First-principles data

[r2SCAN+rVV10] adsorbate-free Mo(110), surface Mo atom (bonded to H and 10 Mo, and to C of the adsorbate; level with the adsorbate-free surface's top heavy atom) beside the adsorbed product of the step ZnEt* → Zn* + Et* (earlier: ZnEt2 dissociates at its bond to Et), at a coverage of 0.89/nm² (remark: the product may have lower forms): bonded Mo–H distance = 2.09 Å, lower end of the Mo–Mo bond-length range = 2.65 Å, longest Mo–Mo bond length = 3.17 Å, d(Mo–C_ads) = 2.45 Å